At the r2SCAN+DMFT at 600 K with a fixed double counting, paramagnetic level, YCo2Cu3 in Pmma (double counting: fixed, bands: r2scan, kelvin: 600) shows an E$_{g}$ (DMFT, paramagnetic) of 0.0 eV, a largest long-lived local moment of the paramagnet along a single axis from dynamical mean-field theory of 0.53 μB and a maximum instantaneous local moment along a single axis (DMFT) of 1.45 μB.
According to r2SCAN+U, CaCu3HfTc3O12 in R-3 has a calculated density of 6.87 g/cm^3 and a decomposition energy ΔE$_{d}$ (compound minus competing phases) of 23 meV per atom.
According to r2SCAN, cubic SrF2 in Fm-3m has a net magnetic moment μ of 0.00 μB per atom.
At the r2SCAN level, tetragonal magnesium manganese germanide (MgMn$_{4}$Ge$_{3}$) in No. 129 shows a cell volume per atom of 16.6 Å³ per atom.
At the r2SCAN+U level, triclinic Ba$_{3}$Fe$_{6}$O$_{6}$(AsO$_{3}$)$_{2}$(AsO$_{4}$)$_{2}$ in No. 2 shows a net magnetic moment per magnetic atom with unconstrained spin directions of 0.00 μB.
At the PBEsol level, rhombohedral cobalt vanadium nitride (CoV$_{2}$N$_{3}$) in No. 166 shows a bulk modulus of 352 GPa.
At the SCAN level, triclinic silver copper oxide (Ag$_{4}$Cu$_{5}$O$_{10}$) in No. 2 shows a net magnetic moment μ of 0.00 μB per atom.
At the r2SCAN+rVV10 level, CrSn3P4 in P-1 (remark: the magnetic order is undecided) shows a highest magnetic moment on any atom of 2.38 μB, a net magnetization of 0.00 T, a magnitude of the spin polarisation of the Fermi-level density of states of 0.00 % and an energy by which FM order is favored over the best competing order of -46 meV per magnetic atom.
According to r2SCAN, monoclinic Ag$_{2}$OF in No. 14 has a formation enthalpy of -0.64 eV atom⁻¹.
According to r2SCAN+rVV10, monoclinic nickel indium antimonide (Ni$_{2}$InSb$_{3}$) in No. 3 has a calculated density of 7.30 g/cm^3, a decomposition energy ΔE$_{d}$ (compound minus competing phases) of 49 meV per atom, a cohesion energy of 3.68 eV atom⁻¹ and a N(E$_{F}$) of 0.35 per eV per atom.
According to PBEsol+DMFT at 600 K with a fixed double counting, paramagnetic, Ru2Ge in Pnma has an E$_{g}$ (DMFT, paramagnetic) of 0.0 eV, a DMFT mass enhancement of 1.19, a DMFT-calculated electronic heat capacity coefficient per f.u. of 8.4 mJ/(mol K²), a maximum instantaneous local moment along a single axis (DMFT) of 1.53 μB and a largest long-lived local moment of the paramagnet along a single axis from dynamical mean-field theory of 0.13 μB.
According to r2SCAN, trigonal Lu$_{6}$Mo$_{2}$Fe$_{9}$Al intermetallic in No. 164 has a calculated density of 9.86 g/cm^3, a cohesion energy of 4.67 eV atom⁻¹ and a N(E$_{F}$) of 0.754 per eV per atom.